Crystal; Space group; Case; Method; Remark; Result; measured
K2Li8NbVO10; P1; -; r2SCAN meta-GGA; doubtful; harmonic mean of the directional hole effective masses 2.679 m0; -
tausonite (strontium titanium trioxide); -; -; optB88-vdW; doubtful; harmonic mean of the directional hole effective masses 1.178 m0; -
AlSe (aluminium monoselenide); -; free-standing 2D crystal, uniaxial ε = -0.75% along the shortest lattice translation; DFT (PBEsol); -; "harmonic mean of the directional hole effective masses 0.763 m0; strain energy 0.455 meV atom⁻¹; σ2D (uniaxial, tensile positive) -0.334 N/m"; -
MgLa2O4; I4/mmm; -0.8% biaxial strain in the (001) plane; DFT (PBEsol); doubtful; harmonic mean of the directional hole effective masses 1.716 m0; -
ZrFe2PbO6; R3, #146; -; PW91; -; "harmonic mean of the directional hole effective masses 1.637 m0; largest single-site spin moment (m_max) 3.765 μB"; -
Ga4TeSe3; P3m1, #156; under +2.25% shear between [1-100] and [0001]; DFT-LDA; doubtful: the gap is so narrow that the bands may be inverted; harmonic mean of the directional hole effective masses 0.095 m0; -
Al2ScInO6; Imm2, #44; -; DFT (PBEsol); doubtful; harmonic mean of the directional hole effective masses 1.371 m0; -
ScBN2; P3m1, #156; -; DFT (PBEsol); -; harmonic mean of the directional hole effective masses 0.974 m0; -
Ca2PbSnO6; C2/m; -; DFT (PBE); -; harmonic mean of the directional hole effective masses 1.591 m0; -
PbZrO3 (lead(II) zirconate); Amm2, #38; -; DFT (PBE); -; harmonic mean of the directional hole effective masses 0.608 m0; -
Ga3ScO6; P-3m1, #164; -; DFT (PBEsol); doubtful; harmonic mean of the directional hole effective masses 0.672 m0; -
SnGe2Si3N8; C2, #5; -; DFT (PBE); doubtful; harmonic mean of the directional hole effective masses 1.419 m0; -
In2SeS; Pmn21, #31; ε_biax = +0.8% in the (001) plane; DFT (PBE); -; "harmonic mean of the directional hole effective masses 0.676 m0; strain energy 0.363 meV atom⁻¹; direction-averaged in-plane stress σip (positive for tension) 0.291 GPa"; -
Zn2CdMgSi2O8; C2, #5; ε_biax = -1% in the (010) plane; r2SCAN meta-GGA; doubtful; harmonic mean of the directional hole effective masses 2.912 m0; -
delafossite copper indium oxide; -; ε_biax = +1% in the (10-10) plane; DFT (PBEsol); doubtful: the gap is so narrow that the bands may be inverted; harmonic mean of the directional hole effective masses 2.335 m0; -
W4S5Se3; P3m1, #156; -; PBE+D3(BJ); -; harmonic mean of the directional hole effective masses 0.819 m0; -
cubic perovskite rubidium trifluorozincate; -; ε_biax = +1% in the (111) plane; DFT (PBE); doubtful; harmonic mean of the directional hole effective masses 1.177 m0; -
TiHfMg2O6; Fm-3m, #225; -; DFT (PBE); doubtful; harmonic mean of the directional hole effective masses 1.547 m0; -
SnGeO4; P321, #150; constrained to the SnSiO4 lattice; DFT (PBEsol); -; harmonic mean of the directional hole effective masses 1.890 m0; -
Al2Ga2As3Sb; Pm, #6; -; rSCAN; doubtful; harmonic mean of the directional hole effective masses 0.306 m0; -
Al4Ga4P7As; P3m1, #156; +1% uniaxial deformation along [0001]; PBE+D3; -; harmonic mean of the directional hole effective masses 0.280 m0; -
Zn2Cd2STe3; Cm, #8; -; DFT (PBEsol); -; harmonic mean of the directional hole effective masses 0.159 m0; -
CdZnNb2Se7; C2; -; DFT (PBEsol); -; harmonic mean of the directional hole effective masses 0.352 m0; -
AlSb; F-43m; +2% biaxial strain in the (001) plane; PW91; -; harmonic mean of the directional hole effective masses 0.155 m0; unstrained AlSb (F-43m): hole mass 0.4 m_e (mean value)